We ran r²SCAN on an O atom (bonded to 1 In, 1 Ga and 1 Zn; 3.48 Å from the defect) at an O vacancy (charge +2; the missing O was bonded to 2 In and 1 Zn; nearest metals Zn at 2.8 Å, In at 2.9 Å, Zn at 3.2 Å, In at 3.3 Å and Ga at 3.6 Å) in underdense amorphous InGaZnO₄ of density 5.53 g/cm³ (remark: not checked against measurements; a learned potential made the glass; without the cell's charged background, about 0.2 eV higher per unit of positive charge; with the core hole its sign may differ) and found that its initial-state O 1s core-level shift (CLS) from the mean O binding energy in the defect-free film is -0.11 eV and its initial-state contribution to the O 1s binding energy shift, referenced to the same atom with no defect present is -0.02 eV.